First-principles data

## Pb$_{2}$Hf$_{7}$O$_{16}$ (No. 148)
SevenNet-0 (machine-learned potential) results
G$_{Hill}$: 64.55 GPa
modulus of elasticity (Hill average): 173.0 GPa
C11: 253.6 GPa
C12: 152.6 GPa
C13: 125.4 GPa
C33: 307.5 GPa

## Mg$_{4}$HfTiO$_{8}$ (No. 2)
MACE-MPA-0 (machine-learned potential) results
G$_{Hill}$: 62.81 GPa
modulus of elasticity (Hill average): 162.9 GPa
VRH Poisson's ratio: 0.297
polycrystalline longitudinal sound velocity: 7.152 km/s
isotropic aggregate V$_{S}$: 3.846 km/s
elastic Debye temperature θ$_{D}$: 549.2 K